DFT results

GAM gives Cu substituting for Co in Nb2Cr3Co (R-3m) (1 in 4) (remark: doubtful: it includes the strain energy of another functional's geometry) a substitution energy E_sub of 0.45 eV.

BEEF-vdW gives HfWTi2O8 (C2) a N(E) within ~0.4 eV of E_F of 0.513 states/eV per atom, a spin polarisation of the electronic states near the Fermi level of 61.52 % and a maximum local spin moment of 0.732 μB.

vdW-DF2 predicts that HfZrIr6Ge8 (Cm) (remark: doubtful: it includes the strain energy of another functional's geometry) has a mixing energy relative to ZrIr3Ge4 and HfIr3Ge4 in the Pm structure of 0.305 meV per atom.

PBE0 predicts that cobalt tellurite (Pnma) (remark: not the ground state) has a mean atomic volume of 12.1 A^3/atom.

GAM gives the point defect Co_Ni (site 1 of 2) in intermetallic Ni3AgAl4 (P4/mmm) (1 of 12 replaced) a N(E) within ~0.4 eV of E_F of 0.401 states/eV per atom.

LDA gives a (0001) film of Fe2Co3 (about 8 Å thick ({111} on the underlying cubic axes), with Mn for the outermost Co) a net magnetization of 2.35 μB per atom.

rVV10 gives the neutral point defect B_i in V-phase Sc2AlSi2 (30-atom supercell) a N(E) within ~0.4 eV of E_F of 0.399 states/eV per atom.

LDA gives the (010) facet of intermetallic RuIrCo4 (Amm2) (3.9 Å thick) a net magnetization of 1.21 μB per atom.

PBEsol+DMFT predicts that the neutral point defect V_Co in Hf2FeIr2CoGa2 (P-4m2) (32-atom supercell) has a largest screened d-shell local moment in the paramagnetic phase of 0.613 μB and a largest instantaneous d-shell magnetic moment of 1.713 μB.

PBEsol predicts that intermetallic ZrCuSn (P6_3mc) has a mean atomic volume of 18.3 A^3/atom.

r2SCAN gives ordered Cd0.8Zn0.2S0.8Te0.2 (C2) a mean atomic volume of 25.9 A^3/atom.

PET-OMat-S+D3(BJ) (machine-learned potential) gives Rh substituting for Cu in CuInTe2 (I-42d) (1 in 8) a substitution energy E_sub of 0.84 eV.